hafnium zirconium titanium nitride Hf$_{2}$Zr$_{3}$Ti$_{2}$N$_{7}$ (C2/m, #12) by SevenNet-0 (machine-learned potential) -> lowest ω$_{opt}$(Γ) (< 0 if imaginary) 81.41 cm-1
ordered Ga$_{0.5}$Al$_{0.5}$P (P-4m2, #115), biaxial ε$_{∥}$ = +1%, (001) plane by MACE-MPA-0 (machine-learned potential) -> lowest ω$_{opt}$(Γ) (< 0 if imaginary) 88.04 cm-1
LiAuF6 (R-3), -0.8% biaxial strain in the (0001) plane by PBEsol -> lowest ω$_{opt}$(Γ) (< 0 if imaginary) 109.1 cm-1
Ga2AlAs3 (Imm2), -1.6% uniaxial strain along [010] by GFN1-xTB (tight binding) -> lowest ω$_{opt}$(Γ) (< 0 if imaginary) 59.72 cm-1
zinc tin trioxide (C2/m, #12) by SevenNet-l3i5 (machine-learned potential) -> lowest ω$_{opt}$(Γ) (< 0 if imaginary) 78.02 cm-1
germanium(II) telluride, 2D sheet by LDA -> lowest ω$_{opt}$(Γ) (< 0 if imaginary) 58.14 cm-1
As2Te3 (C2/m), +1.6% uniaxial strain along [100], other dimensions held by PBE+D3(BJ) -> lowest ω$_{opt}$(Γ) (< 0 if imaginary) 46.34 cm-1
AlB2-type niobium diboride (P6/mmm, #191) by PBEsol -> lowest ω$_{opt}$(Γ) (< 0 if imaginary) 436.2 cm-1
zirconium tungsten niobium carbide ZrWNbC$_{3}$ (P3m1, #156) by PET-OMAD-S (machine-learned potential) -> lowest ω$_{opt}$(Γ) (< 0 if imaginary) 110.0 cm-1
Co$_{2}$RuNi intermetallic (Cmmm, #65) by MACE-MPA-0 (machine-learned potential) -> lowest ω$_{opt}$(Γ) (< 0 if imaginary) 80.02 cm-1
Fe$_{3}$CoPt$_{3}$Ni$_{5}$ intermetallic (Pmm2, #25) by SevenNet-l3i5 (machine-learned potential) -> lowest ω$_{opt}$(Γ) (< 0 if imaginary) 54.45 cm-1
B1 lanthanum monoarsenide, biaxial ε$_{∥}$ = +4.5%, (001) plane by revPBE -> lowest ω$_{opt}$(Γ) (< 0 if imaginary) 67.25 cm-1
CaCl2 (Fm-3m) by PBE -> lowest ω$_{opt}$(Γ) (< 0 if imaginary) 141.6 cm-1, relative permittivity ε$_{r}$ (electronic contribution, averaged over directions) 3.084
lead(II) titanate (Amm2, #38), at the lattice parameters of PbZrO$_{3}$ by SevenNet-0 (machine-learned potential) -> lowest ω$_{opt}$(Γ) (< 0 if imaginary) -195.5 cm-1
tantalum niobium phosphide Ta$_{2}$NbP$_{3}$ (P-6m2, #187) by PET-OMAD-S (machine-learned potential) -> lowest ω$_{opt}$(Γ) (< 0 if imaginary) 120.9 cm-1
alpha-yttrium, +1.5% [11-20] uniaxial strain, lateral dimensions fixed by PET-OMat-S (machine-learned potential) -> lowest ω$_{opt}$(Γ) (< 0 if imaginary) 78.50 cm-1